Simulation summary

[HSE06 hybrid DFT] Mn₄NiAuN₂ (No. 187) (remark: doubtful: it includes the strain energy of another functional's geometry): formation energy = 0.1 eV per atom